Simulation summary

Q: What does r2SCAN+rVV10, for the best-conducting or the mean polarisation give for Sc2HfSe4 (P21/m) (wavelength: 633, thickness: 200)?
A: The E_pl of the lowest plasmon mode (best-conducting or average polarization) is 1.56 eV.

Task: estimate the r2SCAN+rVV10, for the best-conducting or the mean polarisation result for CaTe3 (P4/mmm).
Answer: E_pl of the lowest plasmon mode (best-conducting or average polarization) 3.21 eV

Q: What does r2SCAN+rVV10, for the best-conducting or the mean polarisation give for SrCaCu2Sb4 (P4mm)?
A: The E_pl of the lowest plasmon mode (best-conducting or average polarization) is 2.51 eV.

Task: estimate the r2SCAN, for the best-conducting or the mean polarisation result for CdIn2 (I4/mmm, No. 139).
Answer: E_pl of the lowest plasmon mode (best-conducting or average polarization) 10.27 eV

Task: estimate the r2SCAN, for the best-conducting or the mean polarisation result for NiAuAl4 (I4_1/amd, No. 141).
Answer: E_pl of the lowest plasmon mode (best-conducting or average polarization) 16.73 eV

Q: What does PBEsol, for the best-conducting or the mean polarisation give for Ba5Nb2Pd4 (P4/mmm, No. 123) (wavelength: 633, thickness: 10)?
A: The E_pl of the lowest plasmon mode (best-conducting or average polarization) is 8.37 eV.

Task: estimate the PBEsol, for the best-conducting or the mean polarisation result for CaY2C6 (C2/m, No. 12) (wavelength: 532, thickness: 10).
Answer: E_pl of the lowest plasmon mode (best-conducting or average polarization) 2.62 eV

Task: estimate the r2SCAN, for the best-conducting or the mean polarisation result for Li2CuAl3 (P6_3/mmc, No. 194).
Answer: E_pl of the lowest plasmon mode (best-conducting or average polarization) 13.96 eV

Q: What does r2SCAN, for the best-conducting or the mean polarisation give for TaW2Te6 (Cm) (wavelength: 633, thickness: 10)?
A: The E_pl of the lowest plasmon mode (best-conducting or average polarization) is 0.64 eV.

Q: What does r2SCAN, for the best-conducting or the mean polarisation give for Mg3CuZn5 (P-3m1)?
A: The E_pl of the lowest plasmon mode (best-conducting or average polarization) is 12.27 eV.

Task: estimate the r2SCAN+rVV10, for the best-conducting or the mean polarisation result for titanium monosulphide (TiS) (P6_3/mmc, No. 194).
Answer: E_pl of the lowest plasmon mode (best-conducting or average polarization) 21.97 eV

Q: What does PBEsol, for the best-conducting or the mean polarisation give for NaSrPt (Pnma, No. 62) (wavelength: 633, thickness: 10) (remark: above a zero of ε1 at 1.42 eV that is too damped to count)?
A: The E_pl of the lowest plasmon mode (best-conducting or average polarization) is 7.57 eV.